Simulation summary

Within r2SCAN, CuAuAgIn [I-4m2, No. 119] (constrained to the PdAuAgIn lattice) is found to have a lowest optical phonon at the zone centre (negative if imaginary) of 80.24 cm⁻¹. Within HSE06, MgBi4O8 [P-1, No. 2] is found to have a lowest optical phonon at the zone centre (negative if imaginary) of 27.33 cm⁻¹. Within HSE06, Pb3CdS2Se2 [R3m, No. 160] is found to have a lowest optical phonon at the zone centre (negative if imaginary) of 35.73 cm⁻¹. copper germanium sulfide [Imm2, No. 44] ([010] axis strained by -2.25%, remaining dimensions unchanged) was studied in MACE-MPA-0 (machine-learned potential), where its lowest optical phonon at the zone centre (negative if imaginary) equals 67.60 cm⁻¹. In2Al3As3P2 [Imm2, No. 44] (external pressure of 8 GPa) was studied in PBEsol, where its lowest optical phonon at the zone centre (negative if imaginary) equals 39.06 cm⁻¹. Within r2SCAN, InAl2AsSb2 [P3m1, No. 156] (constrained to the InGa2AsSb2 lattice) is found to have a lowest optical phonon at the zone centre (negative if imaginary) of 39.62 cm⁻¹. Ti2FeB6 [R-3m, No. 166] was studied in PBEsol, where its lowest optical phonon at the zone centre (negative if imaginary) equals 177.6 cm⁻¹. Within HSE06, Ga3AlPAs3 [P3m1, No. 156] (under biaxial strain of +2% in the (0001) plane) is found to have a lowest optical phonon at the zone centre (negative if imaginary) of 53.41 cm⁻¹.